Simulation summary

| formula | method | remark | result |
|---|---|---|---|
| amorphous Hf80Ta15Zr5 oxide | r2SCAN+rVV10 | a learned potential made the glass; this method failed its lab check; its conductivities tend to be low | kAF (T = 100 K) 0.409 W/(m K); kAF (T = 150 K) 0.566 W/(m K); kAF (T = 200 K) 0.688 W/(m K); kAF (T = 250 K) 0.778 W/(m K); kAF (T = 400 K) 0.927 W/(m K); kAF (T = 500 K) 0.973 W/(m K) |
| a-Sb35Se27Te25Ge13 | r2SCAN+rVV10 | a learned potential made the glass; this method failed its lab check; its conductivities tend to be low | kAF (T = 100 K) 0.146 W/(m K); kAF (T = 150 K) 0.153 W/(m K); kAF (T = 200 K) 0.156 W/(m K); kAF (T = 250 K) 0.157 W/(m K); kAF (T = 400 K) 0.158 W/(m K); kAF (T = 500 K) 0.159 W/(m K) |
| a-Al2O3-SiO2-TiO2-La2O3 (36.8 mol% SiO2, 16.2 mol% TiO2 and 4.4 mol% La2O3, balance Al2O3) | r2SCAN+rVV10 | a learned potential made the glass; this method failed its lab check; its conductivities tend to be low | kAF (T = 100 K) 0.466 W/(m K); kAF (T = 150 K) 0.701 W/(m K); kAF (T = 200 K) 0.877 W/(m K); kAF (T = 250 K) 1.01 W/(m K); kAF (T = 400 K) 1.22 W/(m K); kAF (T = 500 K) 1.30 W/(m K) |
| a-Se34Ge27Ag20Ga19 | r2SCAN+rVV10 | a learned potential made the glass; this method failed its lab check; its conductivities tend to be low | kAF (T = 100 K) 0.221 W/(m K); kAF (T = 150 K) 0.240 W/(m K); kAF (T = 200 K) 0.247 W/(m K); kAF (T = 250 K) 0.251 W/(m K); kAF (T = 400 K) 0.255 W/(m K); kAF (T = 500 K) 0.256 W/(m K) |
| a-Hf0.74Si0.19Al0.07O0.82N0.76 | r2SCAN+rVV10 | a learned potential made the glass; this method failed its lab check; its conductivities tend to be low | kAF (T = 600 K) 0.884 W/(m K) |
| a-Si0.62Al0.38O0.85N0.64 | r2SCAN+rVV10 | a learned potential made the glass; this method failed its lab check; its conductivities tend to be low | kAF (T = 100 K) 0.499 W/(m K); kAF (T = 150 K) 0.782 W/(m K); kAF (T = 200 K) 0.996 W/(m K); kAF (T = 250 K) 1.15 W/(m K); kAF (T = 400 K) 1.43 W/(m K); kAF (T = 500 K) 1.53 W/(m K) |
| a-(SiO2)0.815(Na2O)0.185 | r2SCAN+rVV10 | a learned potential made the glass; this method failed its lab check; its conductivities tend to be low | kAF (T = 600 K) 0.973 W/(m K) |
| a-Bi2O3-SiO2-Nb2O5 (27.6 mol% SiO2 and 12.9 mol% Nb2O5, balance Bi2O3) | r2SCAN+rVV10 | a learned potential made the glass; this method failed its lab check; its conductivities tend to be low | kAF (T = 100 K) 0.283 W/(m K); kAF (T = 150 K) 0.370 W/(m K); kAF (T = 200 K) 0.433 W/(m K); kAF (T = 250 K) 0.476 W/(m K); kAF (T = 400 K) 0.544 W/(m K); kAF (T = 500 K) 0.565 W/(m K) |
| amorphous Si52N34H14 at 2.393 g/cm³ | r2SCAN+rVV10 | a learned potential made the glass; this method failed its lab check; its conductivities tend to be low | kAF (T = 100 K) 0.383 W/(m K); kAF (T = 150 K) 0.562 W/(m K); kAF (T = 200 K) 0.684 W/(m K); kAF (T = 250 K) 0.768 W/(m K); kAF (T = 400 K) 0.903 W/(m K); kAF (T = 500 K) 0.946 W/(m K) |
| a-Zn0.64In0.18Sn0.18O1.27 | r2SCAN+rVV10 | a learned potential made the glass; this method failed its lab check; its conductivities tend to be low | kAF (T = 600 K) 0.887 W/(m K) |
| a-Ge0.61Ti0.39O2 | r2SCAN+rVV10 | a learned potential made the glass; this method failed its lab check; its conductivities tend to be low | kAF (T = 100 K) 0.412 W/(m K); kAF (T = 150 K) 0.543 W/(m K); kAF (T = 200 K) 0.631 W/(m K); kAF (T = 250 K) 0.693 W/(m K); kAF (T = 400 K) 0.801 W/(m K); kAF (T = 500 K) 0.837 W/(m K) |
| a-Al0.8Ca0.2O1.3N0.07 | r2SCAN+rVV10 | a learned potential made the glass; this method failed its lab check; its conductivities tend to be low | kAF (T = 100 K) 0.538 W/(m K); kAF (T = 150 K) 0.813 W/(m K); kAF (T = 200 K) 1.01 W/(m K); kAF (T = 250 K) 1.16 W/(m K); kAF (T = 400 K) 1.40 W/(m K); kAF (T = 500 K) 1.47 W/(m K) |